BEEF-vdW predicts that Ru₂Ni₂VSi₃ (P4̄m2, tetragonal) has a DOS within ~0.4 eV of E_F of 0.628 states/eV per atom.